| Crystal | Symmetry | Case | Theory | Remark | Result |
|---|---|---|---|---|---|
| rhombohedral Hf$_2$AlN | R$\bar{3}$m, no. 166 | on the lattice of Hf2GaN | DFT (PBEsol) | - | calculated energy gap 0.0 eV |
| ZrTe2 | I-42d | - | HSE06 hybrid DFT | - | calculated energy gap 1.3 eV |
| TiZrS2Se2 | C2/m | - | rev-vdW-DF2 | - | average volume per atom 22 Å^3/atom |
| cubic Ti$_2$MoRh | Fm$\bar{3}$m, no. 225 | - | WC | doubtful: it includes the strain energy of another functional's geometry | ΔE$_f$ -0.5 eV atom⁻¹ |
| Pb4Sn2Se5Te | P3m1 | - | PET-OMAD-S (machine-learned potential) | - | bulk modulus B$_0$ 47 GPa |
| monoclinic WAs$_2$ | C2/m, no. 12 | +1.2% biaxial strain in the (100) plane | DFT (PBEsol) | - | reflectance at 589 nm 48.00 %; index of refraction n for 589 nm light 4.340; Im(ñ) at 589 nm 2.207; index of refraction n for 193 nm light 1.789; Im(ñ) at 193 nm 3.058 |
| CoAg3Al3 | R3m | - | PET-OMat-S (machine-learned potential) | without LO-TO splitting | highest-frequency Γ mode without LO–TO splitting 318 cm-1 |
| monoclinic Ti$_2$CdI$_4$ | C2/m, no. 12 | +0.8% biaxial strain in the (001) plane | SOGGA | - | average volume per atom 31 Å^3/atom |
| hexagonal OsO$_2$F$_4$ | P6$_1$, no. 169 | +0.5% biaxial strain in the (0001) plane | DD-RSH-CAM | - | calculated E$_g$^dir 6.092 eV |
| hexagonal PdNi$_5$ | P$\bar{6}$2m, no. 189 | - | DFT (PBEsol) | - | bulk modulus B$_0$ 220 GPa |
| Cr2B | Fddd | +1.2% biaxial strain in the (001) plane | r2SCAN meta-GGA | - | DOS near E$_F$ (about ±0.4 eV) 0.766 states/eV per atom; E(ε) − E(0) 5.524 meV/atom; average in-plane stress (σ$_{xx}$ + σ$_{yy}$)/2 (tensile > 0) 7.803 GPa |
| cubic CsMnC$_3$N$_3$ | Fm$\bar{3}$m, no. 225 | - | DFT (PBEsol) | - | average volume per atom 15 Å^3/atom |